DFT results

formula & space group & functional & bulk modulus B$_0$ [GPa] \\
\hline
rhombohedral MnFe$_2$Co & R$\bar{3}$m & MEAM (force field) & 176 \\
tetragonal ScTa$_2$Ga$_4$ & I4/mmm & MACE-MPA-0 (machine-learned potential) & 124 \\
tetragonal CaNiAgSi$_2$ & I$\bar{4}$m2 & DFT (PBEsol) & 105 \\
cubic Ba$_2$HfPtO$_6$ & Fm$\bar{3}$m & DFT (r2SCAN) & 180 \\